When ZrO2 (ZrO2 type, 7-coordinated, P21/c) is measured, the bulk modulus is 210 GPa. When tetragonal zirconia is calculated with r²SCAN, Reuss's bound at 300 K, the r2SCAN Reuss-averaged bulk modulus at 300 K is 169.0 GPa.
When TaW₃ (Immm, orthorhombic) is calculated with r²SCAN, Reuss's bound at 300 K, the r2SCAN Reuss-averaged bulk modulus at 300 K is 284.7 GPa.
We ran r²SCAN, Reuss's bound at 300 K on ZrNbN (P4/nmm, tetragonal) and found that its r2SCAN Reuss-averaged bulk modulus at 300 K is 203.0 GPa.
We ran r²SCAN, Reuss's bound at 300 K on Ir3Si2 (P-3m1) and found that its r2SCAN Reuss-averaged bulk modulus at 300 K is 247.8 GPa.
We ran r²SCAN, Reuss's bound at 300 K on sodium bismuth titanate (R3, rhombohedral) and found that its r2SCAN Reuss-averaged bulk modulus at 300 K is 108.3 GPa.
We ran r²SCAN, Reuss's bound at 300 K on Pr2Zr2O7 (Fd-3m) and found that its r2SCAN Reuss-averaged bulk modulus at 300 K is 166.2 GPa.
When YMgGa (P-62m, hexagonal) is calculated with r²SCAN, Reuss's bound at 300 K, the r2SCAN Reuss-averaged bulk modulus at 300 K is 61.4 GPa.
We ran r²SCAN, Reuss's bound at 300 K on YHf₂N₃ (P-3m1, trigonal) and found that its r2SCAN Reuss-averaged bulk modulus at 300 K is 231.7 GPa.
When MgZrN2 (I41/amd) is calculated with r²SCAN, Reuss's bound at 300 K, the r2SCAN Reuss-averaged bulk modulus at 300 K is 183.5 GPa.
We ran r²SCAN+rVV10, Reuss's bound at 300 K on Cu2CdGeTe4 (I-42m) and found that its r2SCAN Reuss-averaged bulk modulus at 300 K is 52.1 GPa.
We ran r²SCAN, Reuss's bound at 300 K on Hf₄Sn₂CN (P-3m1, trigonal) and found that its r2SCAN Reuss-averaged bulk modulus at 300 K is 148.3 GPa.
We ran r²SCAN, Reuss's bound at 300 K on V₂WMo (Fm-3m, cubic) and found that its r2SCAN Reuss-averaged bulk modulus at 300 K is 240.6 GPa.
We ran r²SCAN, Reuss's bound at 300 K on Sr₃Ga₃N₅ (P-1, triclinic) and found that its r2SCAN Reuss-averaged bulk modulus at 300 K is 97.6 GPa.
We ran r²SCAN, Reuss's bound at 300 K on Ba3ZnNb2O9 (P-3m1) and found that its r2SCAN Reuss-averaged bulk modulus at 300 K is 140.2 GPa.
When Ga₃AlN₄ (Pm, monoclinic) is calculated with r²SCAN, Reuss's bound at 300 K, the r2SCAN Reuss-averaged bulk modulus at 300 K is 194.8 GPa.